Simulation summary

Formula  System  Method  Remark  Core-level O 1s binding-energy shift (relative to O bonded to C and Hf in gaseous Hf(OtBu)4) [eV]
hydroxylated m-HfO₂(-111) with terminal and bridging OH coverages of 2.3 and 2.3 nm⁻²  O atom (in C8H19HfO3; bonded to C and Hf) of the adsorbed product of the step O-Hf(OtBu)3* + H2O → O-Hf(OH)(OtBu)2* + tBuOH (earlier: Hf(OtBu)4 binds at O-H and loses OtBu as tBuOH), 0.76 nm⁻² coverage  HSE06 ΔSCF on r²SCAN+rVV10 geometries  not checked against measurements; the product may have lower forms  0.06